V_Al in θ-Al2O3 (charge +2, spin 3/2, on the Al site with 4 O at a mean 1.77 Å, about C1 symmetry, nucleus: Al with 6 O at 1.78 to 2.10 Å, part of the defect, 3.49 Å from the atom with the most spin) was studied in HSE06 (remark: a lower, rearranged state exists; the state is in doubt; the ground state is unsure; the isotropic part lacks core polarization), where its principal ²⁷Al hyperfine value (smallest in size) equals -10.0 MHz, its principal ²⁷Al hyperfine value (middle in size) equals -11.3 MHz and its principal ²⁷Al hyperfine value (largest in size) equals -11.6 MHz.